Compound & Symmetry & System & Functional & Result \\
\hline
trigonal Zr3Cr8Al & P3m1 & neutral V_Cr center (site 2 of 4), 36-atom cell & r2SCAN+rVV10 & D(E) averaged from about 0.4 eV below to about 0.4 eV above E_F 0.938 states/eV per atom \\
tetragonal Fr5HF4 & I4/m & (100) face, 9.7 Å film & HSE12+SOC & calculated E_g (direct) 3.723 eV \\
orthorhombic SrYCuSeTe2 & Cmcm & - & rSCAN & calculated VBM–CBM gap 0.95 eV \\
tetragonal Pt4PdCu4 & I4/mmm & - & r²SCAN & D(E) averaged from about 0.4 eV below to about 0.4 eV above E_F 0.745 states/eV per atom \\